Within HSE06 on r²SCAN geometries, the nearest metal to an H on metal at interstitial H (charge -1) in amorphous In-Zn-O with In:Zn = 2:1 (remark: such values missed their lab check, which had only other elements; a learned potential made the glass; some sites aren't minima in HSE06; some sites include a lasting rearrangement of the glass; most sites probably have a lower form) is found to have a mean absolute nuclear quadrupole coupling constant C_Q of indium-115 across 17 sites where that atom is indium of 260 MHz, a smallest absolute ¹¹⁵In quadrupole coupling constant C_Q among 17 sites where the atom is In of 158 MHz, a highest absolute value of C_Q(¹¹⁵In) across 17 sites occupied by indium of 418 MHz, a standard deviation (1σ) of the magnitude of the ¹¹⁵In quadrupolar coupling constant C_Q over 17 In sites of 79 MHz, a magnitude of the ¹¹⁵In quadrupole coupling constant C_Q (e²qQ/h), mean of 3 sites bonded to 4 O and 1 H of 285 MHz and a magnitude of the ¹¹⁵In quadrupole coupling constant C_Q (e²qQ/h), mean of 14 sites bonded to 5 O and 1 H of 255 MHz.
Interstitial nitrogen in AlN (μ_tot(q = 0) = 1 μB, μ_tot(q = -1) = 0 μB) was studied in HSE06 (remark: such values missed their lab check), where its free-to-bound emission linewidth at 0 K (hole capture in charge state -1) equals 0.51 eV.
An O atom (bonded to 1 Ga and 2 Zn; 2.70 Å from the defect) at interstitial H (charge +1; as a hydroxyl; nearest metals Ga at 2.6 Å, In at 2.7 Å, In at 2.7 Å, Ga at 3.0 Å and Zn at 3.4 Å) in InGaZnO4 in the amorphous phase was studied in LAK on r²SCAN geometries (remark: such values missed their lab check; a learned potential made the glass; includes a lasting rearrangement of the glass), where its ¹⁷O quadrupolar coupling constant C_Q equals 5.86 MHz.
A Ti atom (in C4H11O3Ti; bonded to 3 O, and to 2 O of the surface) of the adsorbed product of the step O-Ti(OEt)3* + H2O → O-Ti(OH)(OEt)2* + EtOH (earlier: Ti(OEt)4 monomer binds at O-H and loses OEt as EtOH) on hydroxylated (001) surface of anatase TiO2 with 4.7 terminal OH groups per nm² (coverage 0.78 × 10¹⁴ cm⁻²) was studied in PBEsol ΔSCF on r²SCAN+rVV10 geometries (remark: not checked against measurements; the real surface's full reconstruction is left out; the product may have lower forms; less sure for a transition metal in a compound), where its core-level Ti 2p3/2 binding-energy shift (relative to Ti bonded to 4 O in gaseous Ti(OEt)4) equals 0.32 eV.
A molybdenum substitutional on indium adjacent to interstitial oxygen in cubic In2O3 (charge 0, spin 1/2, on the In site with 6 O at a mean 2.19 Å, about C1 symmetry, nucleus: Mo with 7 O at 1.80 to 2.38 Å, part of the defect and with the most spin) was studied in HSE06 (remark: not checked against measurements), where its ⁹⁵Mo quadrupolar coupling constant CQ equals -9.54 MHz and its quadrupolar asymmetry parameter ηQ equals 0.50.
A carbon substitutional on boron adjacent to the boron vacancy in BN (F-43m) (charge 0, spin 1, about Cs symmetry, nucleus: B with 4 N at 1.52 to 1.59 Å, 1.52 Å from the atom with the most spin, mean of 2 alike) was studied in HSE06 (remark: in a test radical the isotropic part was over 25% off the all-electron value), where its a_iso(¹¹B) equals -7.36 MHz and its axial part b of the boron-11 hyperfine tensor (where A∥ = a + 2b) equals 1.42 MHz.
Within r²SCAN+rVV10, the band of the symmetric N-C stretch of CH3 bonded to N (4 modes per cell) at the reacting site after the step Hf(NMe2)4 → Hf(NMe2)3* + NMe2* on Ru(0001) with a (2×2) O adlayer at quarter-monolayer coverage in hcp hollows (supercell cross-section 1.0 nm²) (remark: not checked against measurements; the product may have lower forms) is found to have an out-of-plane IR intensity per cell of 54 km/mol.
Within rev-vdW-DF2//r²SCAN+rVV10, trisilylamine adsorbed on bare monoclinic HfO2(001) (0.95 intact molecules per nm²) (remark: not checked against measurements; the surface is metastable, as it has a lower form; at best metastable, as a reacted form is lower in r2SCAN+rVV10; a bond of the surface opens) is found to have an E_slab+ads − E_slab − E_ads,free of -1.60 eV.